Calculated properties

Compound; System; Method; Remark; Result
Ga vacancy near the Al2O3/As-terminated In0.5Ga0.5As(001) interface; 2.4 Å deep in In0.5Ga0.5As at the lower interface 2, As-terminated In0.5Ga0.5As(001)/Al2O3, 4 As neighbours; HSE06; "one site in one model; the defect moves or rebonds away from this site"; "net spin moment (charge state 0) 1 μB; shortest distance across the vacancy, As-As (charge state 0) 2.41 Å; largest Hirshfeld spin of one atom, on As (charge state 0) 0.37 μB"
one Si atom on a suspended h-BN monolayer with a B-centred tetravacancy (the B and its three nearest neighbours removed); translocation transition state; r²SCAN+rVV10; bonds of the sheet break open; net spin moment 0.00 μB